DFT results

formula; system; method; remark; energy of mixing from SbNbS4 and SbTaS4 as such sheets [meV/atom]
Sb2TaNbS8; atomically thin sheet; DFT (PBEsol); doubtful: it includes the strain energy of another functional's geometry; -0.745